Computed values

Formula	System	Method	Remark	Zn 2p core-level shift (CLS) from the mean Zn binding energy in the pristine film [eV]
amorphous InGaZnO4	Zn atom (neighbours O at 1.89, 1.96 and 2.11 Å; H at 1.59 Å; nearest metal Ga at 2.92 Å; 1.59 Å from the defect) at interstitial H (charge -1; as H on metal; nearest metals Zn at 1.6 Å, In at 1.9 Å, Zn at 2.6 Å, Ga at 3.0 Å and In at 3.3 Å)	LAK ΔSCF on r2SCAN geometries	not checked against measurements; a learned potential made the glass; usually not the lowest form at this charge; without the cell's charged background, about 0.2 eV higher per unit of positive charge	-0.05